Calculated properties

SrAuSi₃ (space group I4mm, #107); PBEsol (remark: doubtful); intraband plasma frequency ωp (E ∥ c) 2.609 eV
RuCoGa₂ (space group P4/mmm, #123), keeping the RuPtGa₂ lattice; PBEsol; intraband plasma frequency ωp (E ∥ c) 4.801 eV; direction-averaged resistivity scaling figure of merit (ρ0λ) 10.89 10⁻¹⁶ Ω m²; basal-plane resistivity scaling figure of merit (ρ0λ) 10.51 10⁻¹⁶ Ω m²; (ρλ)_c 11.76 10⁻¹⁶ Ω m²
Y₂HfO₃ (space group I4/mmm, #139), keeping the Y₂HfN₃ lattice; r2SCAN (remark: doubtful: two programs disagree under PBEsol); intraband plasma frequency ωp (E ∥ c) 2.493 eV
Mo₄Pt (space group R3̄m, #166); r2SCAN (remark: doubtful); intraband plasma frequency ωp (E ∥ c) 5.357 eV
Ta2NbRu2Cu (space group P4mm); PBEsol (remark: doubtful); intraband plasma frequency ωp (E ∥ c) 2.448 eV
Hf₃CN₂ (space group P3̄m1, #164); PBEsol; intraband plasma frequency ωp (E ∥ c) 7.564 eV; direction-averaged resistivity scaling figure of merit (ρ0λ) 8.460 10⁻¹⁶ Ω m²; basal-plane resistivity scaling figure of merit (ρ0λ) 8.394 10⁻¹⁶ Ω m²; (ρλ)_c 8.596 10⁻¹⁶ Ω m²; isotropic Poisson ratio (VRH) 0.221; longitudinal sound velocity vl (polycrystalline) 6.156 km/s
BaSrPtSi (space group R3m); PBEsol (remark: doubtful: two programs disagree under PBEsol); intraband plasma frequency ωp (E ∥ c) 0.931 eV; (ρλ)_c 126.8 10⁻¹⁶ Ω m²
RhCu (space group P4/mmm, #123); PBEsol; intraband plasma frequency ωp (E ∥ c) 5.816 eV; direction-averaged resistivity scaling figure of merit (ρ0λ) 4.746 10⁻¹⁶ Ω m²; basal-plane resistivity scaling figure of merit (ρ0λ) 4.342 10⁻¹⁶ Ω m²; (ρλ)_c 5.831 10⁻¹⁶ Ω m²
WSn₂ (space group I4/mcm, #140); r2SCAN (remark: doubtful); intraband plasma frequency ωp (E ∥ c) 2.972 eV; (ρλ)_c 26.30 10⁻¹⁶ Ω m²
SrNiGe (space group P4/nmm, #129); PBEsol (remark: doubtful); intraband plasma frequency ωp (E ∥ c) 2.608 eV
NbTiZnIn (space group P4mm, #99), keeping the HfTiZnIn lattice; r2SCAN (remark: doubtful); intraband plasma frequency ωp (E ∥ c) 1.641 eV
Sc₂ZrGa (space group P4/mmm, #123); SG4 (remark: doubtful); intraband plasma frequency ωp (E ∥ c) 2.888 eV
Si₃C (space group P4̄m2, #115), (001)-plane biaxial strain: +1.6%, cell clamped out of plane; PBEsol (remark: doubtful); intraband plasma frequency ωp (E ∥ c) 1.335 eV
Zr₂AgSi (space group P4/mmm, #123), keeping the Zr₂AgAl lattice; PBEsol (remark: doubtful); intraband plasma frequency ωp (E ∥ c) 2.801 eV
SrMgAl₂ (space group R3m, #160); r2SCAN (remark: doubtful); intraband plasma frequency ωp (E ∥ c) 4.281 eV
La₂Cu₂I (space group P6̄m2, #187), keeping the La₂Ni₂I lattice; PBEsol (remark: doubtful: two programs disagree under PBEsol); intraband plasma frequency ωp (E ∥ c) 1.930 eV; (ρλ)_c 41.33 10⁻¹⁶ Ω m²
hexagonal titanium diboride; r2SCAN (remark: doubtful); intraband plasma frequency ωp (E ∥ c) 3.514 eV
CaPtN (space group P4₂/mmc, #131); PBEsol (remark: doubtful: two programs disagree under PBEsol); intraband plasma frequency ωp (E ∥ c) 1.024 eV; (ρλ)_c 228.5 10⁻¹⁶ Ω m²
Ta₂CoAl₃ (space group R3̄m, #166), under an applied pressure of 5 GPa; PBEsol (remark: doubtful); intraband plasma frequency ωp (E ∥ c) 3.795 eV
TiP (space group R3m); LDA (remark: doubtful); intraband plasma frequency ωp (E ∥ c) 1.524 eV; (ρλ)_c 59.19 10⁻¹⁶ Ω m²
NbCu₂Pt (space group P4/mmm, #123); r2SCAN (remark: doubtful); intraband plasma frequency ωp (E ∥ c) 4.778 eV; (ρλ)_c 8.170 10⁻¹⁶ Ω m²
ZnSc₂In (space group Pmmm, #47); PBEsol; intraband plasma frequency ωp (E ∥ c) 2.772 eV; direction-averaged resistivity scaling figure of merit (ρ0λ) 18.71 10⁻¹⁶ Ω m²; basal-plane resistivity scaling figure of merit (ρ0λ) 18.02 10⁻¹⁶ Ω m²; (ρλ)_c 20.25 10⁻¹⁶ Ω m²; isotropic Poisson ratio (VRH) 0.274; longitudinal sound velocity vl (polycrystalline) 4.874 km/s
Lu₂AuCuGe₂ (space group P3m1, #156); PBEsol (remark: doubtful); intraband plasma frequency ωp (E ∥ c) 1.247 eV; (ρλ)_c 133.1 10⁻¹⁶ Ω m²
NbIrNiZn (space group I4̄m2, #119); r2SCAN (remark: doubtful); intraband plasma frequency ωp (E ∥ c) 1.354 eV